Simulation summary

Formula & Case & Theory & Remark & Indium-115 quadrupole coupling constant eQV_zz/h [MHz] & Voronoi atomic spin population ρ [electrons] \\
\hline
c-In$_2$O$_3$ & Zn atom occupying an In lattice site, charge 0, spin 1/2, on the In site with 6 O at a mean 2.19 Å, about C2 symmetry, nucleus: In with 6 O at 2.12 to 2.24 Å, 2.24 Å from the atom with the most spin, mean of 2 alike & DD-PBE0 on HSE06 geometries & a lower, rearranged state exists & 149 & -0.004 \\